The O_N defect (site 3 of 6) in monoclinic Hf2N3Zr2 (Cm, #8) (1/18 substitution) was studied in HSE06, where its substitution energy E_sub equals -1.48 eV. Within r2SCAN, the (1 0 0) tetragonal NbSiY surface (P4/nmm, #129) (film thickness 11.9 Å) is found to have an average distance from each atom to its closest neighbor of 2.762 angstrom, an extent of the slab's atomic coordinates along the surface normal of 10.05 angstrom and a shortest nearest-neighbor distance of 2.638 angstrom. tetragonal Cl5Cs2FTc (I4mm, #107) was studied in PBEsol, where its formation enthalpy equals -1.54 eV per atom. A (110)-cut slab of MnRu2Ta3 (roughly 9 Å in thickness, outermost Mn sites occupied by Fe) was studied in TASK (remark: doubtful), where its near-Fermi-level density of states (DOS, window half-width ≈ 0.2 eV) equals 0.623 states/eV per atom. the (1 0 0) monoclinic AgO2Rb surface (C2/c, #15) (film thickness 9.8 Å) was studied in vdW-DF-C09, where its theoretical minimum vertical band gap equals 0.694 eV. Within PET-OMat-S (machine-learned potential), Se substituting for S (site 7 of 10) in HfZr3NbS10 (P3m1) (1 in 30) (remark: doubtful: it includes the strain energy of another functional's geometry) is found to have a substitution energy E_sub of 0.39 eV. Within MACE-MPA-0 (machine-learned potential), PrAu2Si2 (I4/mmm) is found to have a formation enthalpy of -0.63 eV per atom. The Li_i[0] defect in monoclinic AlBGaP3 (Cm, #8) (36-atom supercell, elemental reference states) was studied in BLYP (remark: doubtful: it includes the strain energy of another functional's geometry), where its formation energy E_f equals 1.21 eV.